Calculated properties

With PET-OMAD-S (machine-learned potential), we obtain for Hf3TaC4 (space group Pm-3m) an aggregate shear-wave velocity V<sub>S</sub> of 3.580 km/s and a θ<sub>D</sub>^el of 517.5 K.
Calculations on SnGeO4 (space group Cmmm) with DFT (PBEsol) yield an aggregate shear-wave velocity V<sub>S</sub> of 3.997 km/s and a θ<sub>D</sub>^el of 600.4 K.